Simulation summary

Hf6FeNi in #139, (100) slab, thickness t = 4.5 Å; PET-OMat-S (machine-learned potential); surface energy per unit area: 1.44 J m⁻²
BaIn2S2Se2 in Cccm, neutral Ba-on-In antisite, 28-atom cell; AM05 (remark: doubtful); total magnetization of the cell: 0.001 Bohr magnetons; largest single-site spin moment (m_max): 0.000 Bohr magnetons
Mg3Pt12Bi in #123, neutral v_{Mg} center (site 2 of 2), 32-site supercell; HSE06; electronic density of states near the Fermi level (within about 0.4 eV): 0.565 states/eV per atom
ZrTiSeTe3 in #6, Al_{Ti} center, substituted fraction x = 1/4; r2SCAN+D3(BJ); a: 6.565 Å; b lattice parameter: 3.830 Å; c: 6.664 Å; average nearest-neighbor distance at the 6-coordinate dopant site: 2.731 Å; relative change in volume per atom: 0.476 %
Sn6SiO8 in #119, W_{Sn} center, substituted fraction x = 1/12; r²SCAN; c: 10.43 Å; average nearest-neighbor distance at the 2-coordinate dopant site: 1.898 Å; relative change in volume per atom: -2.944 %
Li2PtH6 in Fm-3m, (111) surface, 3.8 Å film; PBEsol; surface energy per unit area: 0.18 J m⁻²
MoSi2-type Ti2Pd, Sb_{Pd} center, substituted fraction x = 1/9; r2SCAN+rVV10; electronic density of states near the Fermi level (within about 0.4 eV): 0.767 states/eV per atom
Co8Al7W in #139, close dopant pair; PBEsol; electronic density of states near the Fermi level (within about 0.4 eV): 0.585 states/eV per atom; spin polarisation near the Fermi level: 27.34 %; total magnetization of the cell: 6.521 Bohr magnetons; largest single-site spin moment (m_max): 0.535 Bohr magnetons; E(pair) − E(isolated defects): -0.151 eV